Calculated properties

With GGA-PBEsol, we obtain for O/Rh(111) at 0.25 ML coverage (remark: the added element's arrangement is assumed) a Rh d-band center relative to EF, topmost layer of -1.96 eV.